First-principles data

According to r2SCAN, a Σ3(112) boundary in molybdenum with O occupying interstitial void 1 and S substituting for Mo at the compressed site has a per-defect segregation energy of -1.66 eV, a grain boundary excess volume of 1.70 Å and an area-specific resistance (ASR) of 2.040 fΩ m².